DFT results

Q: What does r²SCAN+D3(BJ)-ATM give for Ta9MoNb2C6 (space group Cm) (small pair separation) (remark: doubtful: the reference from which the result counts may be unsound)?
A: The pair binding energy (negative = bound) is 0.081 eV.